{"formula": "NbW4S10", "sg": "Cm", "case": "sheet, 2 layers", "xc": "rVV10", "work function [eV]": 5.85}
{"formula": "Co4WTa", "sg": "P63mc, no. 186", "case": "(10-10) slab, film 12.1 angstroms in thickness", "xc": "PBEsol", "work function [eV]": 4.48}
{"formula": "AlPtSr2", "sg": "R3m, no. 160", "case": "(11-20) slab, film 8.7 angstroms in thickness", "xc": "MS-B86bl", "work function [eV]": 2.81}
{"formula": "hexagonal SnTi3", "case": "(10-11) slab, film 6.9 angstroms in thickness", "xc": "r2SCAN-L", "work function [eV]": 3.48}
{"formula": "MgPdGa", "sg": "P-62m", "case": "(10-10) surface, 14.9 Å film", "xc": "HSE06", "work function [eV]": 4.22}
{"formula": "SnInPd2Sr", "sg": "P4/nmm, no. 129", "case": "(1 0 0) slab, film 9.3 angstroms in thickness", "xc": "PBEsol", "work function [eV]": 3.83}
{"formula": "InAu3Sb2", "sg": "I4/mmm, no. 139", "case": "(1 0 0) slab, film 5.9 angstroms in thickness", "xc": "LDA", "work function [eV]": 4.52}
{"formula": "Ag4Al5", "sg": "I4/mmm", "case": "(100) surface, 17.1 Å film", "xc": "PBEsol", "work function [eV]": 4.24}
{"formula": "FeLaCN", "sg": "P4/nmm, no. 129", "case": "(1 0 0) slab, film 7.2 angstroms in thickness", "xc": "r2SCAN", "work function [eV]": 2.89}
{"formula": "Ir2Mg2Sr", "sg": "I4/mmm, no. 139", "case": "(1 0 0) slab, film 6.5 angstroms in thickness", "xc": "r2SCAN", "work function [eV]": 3.94}
{"formula": "Al3Ir", "sg": "Pnma, no. 62", "case": "(1 1 0) slab, film 7.8 angstroms in thickness", "xc": "PBEsol", "work function [eV]": 4.36}
{"formula": "Al3Ru6Nb2Ti", "sg": "Immm, no. 71", "case": "(0 0 1) slab, film 6.5 angstroms in thickness", "xc": "HSE06", "work function [eV]": 4.50}
{"formula": "Ti3W2Zn", "sg": "P4/mmm", "case": "(110) surface, 4.5 Å film", "xc": "WC", "work function [eV]": 3.97}
{"formula": "Zr2Hf", "sg": "P6/mmm, no. 191", "case": "(11-20) slab, film 9.9 angstroms in thickness", "xc": "HSE06", "work function [eV]": 4.33}
{"formula": "CoWZrSi2", "sg": "I-4m2, no. 119", "case": "(1 0 0) slab, film 3.7 angstroms in thickness", "xc": "BLYP", "work function [eV]": 3.59}
{"formula": "Ru2Y4Mg3", "sg": "P2/m, no. 10", "case": "(1 1 0) slab, film 13.6 angstroms in thickness", "xc": "PBEsol", "work function [eV]": 3.23}
{"formula": "Co5Fe", "sg": "P-62m, no. 189", "case": "(10-10) slab, film 3.7 angstroms in thickness", "xc": "LDA", "work function [eV]": 4.23}
{"formula": "PtAg3", "sg": "C2/m", "case": "(010) surface, 5.7 Å film", "xc": "BEEF-vdW", "work function [eV]": 4.61}
{"formula": "AuAgIn", "sg": "P4/nmm", "case": "(100) surface, 8.9 Å film", "xc": "BEEF-vdW", "work function [eV]": 4.47}
{"formula": "SnCu2Au2", "sg": "P4/mbm, no. 127", "case": "(1 0 0) slab, film 10.4 angstroms in thickness", "xc": "LDA", "work function [eV]": 4.75}
{"formula": "Co2YGe2", "sg": "P4/nmm, no. 129", "case": "(1 0 0) slab, film 6.0 angstroms in thickness", "xc": "r2SCAN+rVV10", "work function [eV]": 4.12}
{"formula": "Rh5Nb", "sg": "Cmmm, no. 65", "case": "(1 0 0) slab, film 7.7 angstroms in thickness", "xc": "PBEsol", "work function [eV]": 4.86}
{"formula": "AlPt2", "case": "slab cut parallel to the (100) plane, ≈11 Å thick, Pt → Au substitution at the outermost Pt sites", "xc": "PBEsol", "work function [eV]": 4.76}
{"formula": "MoVN2", "sg": "P-6m2, no. 187", "case": "(11-20) slab, film 8.4 angstroms in thickness", "xc": "HSE12s", "work function [eV]": 4.68}